According to r2SCAN+U, Cr3(PO4)2 in P21/c has an electron effective mass m* of 14.00 mₑ.
According to r2SCAN, Nb9Co4Ge in I4/mcm has a mean Bader atomic volume of niobium of 15.8 Å³, a mean Bader atomic volume of cobalt of 14.4 Å³ and a mean Bader atomic volume of germanium of 17.9 Å³.
According to r2SCAN, Y2MgIn3 in Fmmm has an electronic density of states at the Fermi level N(E_F) of 0.49 per eV per atom.
According to r2SCAN, Y3PtAg2 in P-3m1 has an Y-4d N(E_F) per eV per Y atom of 0.60, a Pt-5d N(E_F) per eV per Pt atom of 0.13 and an Ag-4d N(E_F) per eV per Ag atom of 0.052.